Computed values

zirconium at the (11-24)[1-100] symmetric tilt grain boundary in hcp ruthenium, 1 solute atom per 0.65 nm²
functional: RPBE
remark: the same calculation in r2SCAN missed its lab check
segregation energy from a substitutional site in bulk Ru (negative if bound) (most stable site): -1.07 eV